Formula & Symmetry & System & Method & Remark & Result \\
\hline
Ta₂MoN₃ & P-62m & neutral vacant Mo site, 36-atom cell & r²SCAN & - & mean outward shift of the defect site's first shell of neighbours 0.050 Å; largest shift of a host atom 0.136 Å \\
Bi4Se7S & Cm & - & PET-OMAD-S+D3(BJ) (machine-learned potential) & - & highest zone-centre vibration of the computed cell 265.7 cm⁻¹; energy of mixing from BiSe2 and BiS2 in the C2/m structure 2.692 meV/atom \\
GaAl₅PAs₅ & Pmm2 & neutral vacant As site (site 4 of 5), 24-atom cell & vdW-DF3-opt2 & - & calculated widest gap near the Fermi level 0.561 eV; calculated gap between filled and empty levels 0.000 eV \\
(101)-oriented Au₂SiTe₄ surface & I-42m & 15.6 Å film & r²SCAN & - & density of states within about 0.2 eV of the Fermi level 0.588 states/eV per atom \\
CaSnO3 & - & (110) film, about 12 Å thick (on the ordered crystal's own axes), with Sr for the outermost Ca & GGA-PBEsol & doubtful: the cells may differ in a second way, such as a distortion that only some of them made, so their differences needn't come from the stated change & calculated band gap 1.97 eV \\
Hf₃Zr₂C₃N₂ & P1 & neutral vacant Hf site (site 3 of 3), 30-atom cell, from the pure elements & GGA-PBEsol & - & formation energy 8.64 eV \\
InGaTeS & Ima2 & - & GGA-PBEsol & - & formation energy -0.38 eV per atom \\
TiMo₂TaSi₄ & Pmm2 & neutral antisite Mo on the Ti sublattice, 32-atom cell, from the pure elements & PET-OMat-S (machine-learned potential) & - & formation energy 0.76 eV \\
(100)-oriented Tl₂ZnF₄ surface & I4/mmm & 10.3 Å film & r2SCAN+SOC & - & ionization energy 6.34 eV \\
Ta₃AsP₂ & P-6m2 & S incorporated on the P sublattice, 1 in 8 & SOGGA & - & density of states within about 0.4 eV of the Fermi level 0.187 states/eV per atom \\
(11-20)-oriented TaWN₂ surface & P3m1 & 4.5 Å film & HSE & doubtful: the cells may differ in a second way, such as a distortion that only some of them made, so their differences needn't come from the stated change & calculated band gap 0.00 eV \\
(010)-oriented CdSiPAs surface & Cc & 12.2 Å film & HISS & - & ionization energy 5.95 eV \\
LaY₂Ga₆ & P-31m & Sn incorporated on the Ga sublattice, 1 in 18 & HSE & - & density of states within about 0.4 eV of the Fermi level 0.328 states/eV per atom \\
In₂Al₂AsSb₃ & Pm & neutral antisite As on the Al sublattice (next to 1 As and 3 Sb), 32-atom cell, from the pure elements & LDA & doubtful: it includes the strain energy of another functional's geometry & formation energy 1.42 eV \\
(110)-oriented BaZn₂ surface & Imma & 10.5 Å film & PET-MAD-S 1.6 (machine-learned potential) & - & surface energy 0.60 J/m² \\
Y₄PdCu₂Zn & R-3m & - & GGA-PBEsol & - & volume 20.7 Å³ per atom \\
Sc₅Al₃ & P4/mmm & neutral antisite Sc on the Al sublattice (site 1 of 2), 32-atom cell & r2SCAN+rVV10 & - & density of states within about 0.4 eV of the Fermi level 0.896 states/eV per atom \\
Ir₂MgAl & P4/mmm & - & HSE & - & calculated band gap 0.00 eV \\
GeSi15 & Pmm2 & neutral Si vacancy (site 3 of 11), 32-atom cell, Ge-rich & SevenNet-l3i5 (machine-learned potential) & - & formation energy 2.35 eV \\
(110)-oriented IrRh₃ surface & Pmmm & 8.8 Å film & r²SCAN & - & surface energy 2.35 J/m² \\
Mg4ZnS4Te & Cm & - & GGA-PBEsol & - & lattice constant a 7.046 Å; lattice constant b 4.075 Å; lattice constant c 16.66 Å; density 2.935 g/cm³; mean distance to the nearest neighbour 2.439 Å; mean distance from Te to its 4 nearest neighbours 2.626 Å \\
In₃Sn₃Se₈ & R-3m & - & r²SCAN & - & lattice constant a 8.142 Å; lattice constant c 21.11 Å \\
VNbO₄ & P2/c & - & GGA-PBEsol & without LO-TO splitting & highest zone-center phonon 675 cm⁻¹ \\
NbAu₂ & P6/mmm & Ge incorporated on the Au sublattice, 1 in 18 & TPSS & - & density of states within about 0.4 eV of the Fermi level 0.584 states/eV per atom \\
Ag2HgSnTe4 & I-42m & neutral Te-on-Ag antisite, 32-atom cell, from the pure elements & HSE & doubtful: it includes the strain energy of another functional's geometry & formation energy 1.97 eV \\
Ca5As4P4 & C2/m & (010) surface, 6.0 Å film & PET-OMAD-S (machine-learned potential) & - & surface energy 0.60 J/m² \\
CoPtCu & I4mm & (100) surface, 5.3 Å film & r²SCAN & - & calculated band gap 0.00 eV \\
Mg₃Hf₃Zr & P6₃/m & neutral vacant Hf site, 28-atom cell & SCAN+rVV10 & - & density of states within about 0.4 eV of the Fermi level 0.854 states/eV per atom \\
Ba₂SnBi₂ & Cmc2₁ & - & r2SCAN+rVV10 & doubtful: the gap is so narrow that the bands may be crossed or inverted & calculated band gap 0.12 eV \\
Pt₂Al & Pnma & Mn incorporated on the Pt sublattice (site 1 of 2), 1 in 16 & r²SCAN & - & density of states within about 0.4 eV of the Fermi level 0.318 states/eV per atom; spin polarisation near the Fermi level 0.68 %; net spin moment of the cell 4.492 μB; largest spin moment on one atom 4.116 μB \\
ZrSn₃S₅BrTe₂ & Cm & far pair & r²SCAN & - & density of states within about 0.4 eV of the Fermi level 0.253 states/eV per atom; interaction energy of the pair (negative for attraction) -0.047 eV \\
(100)-oriented Co₂NiCu surface & I-4m2 & 5.3 Å film & HSE & - & calculated band gap 0.00 eV \\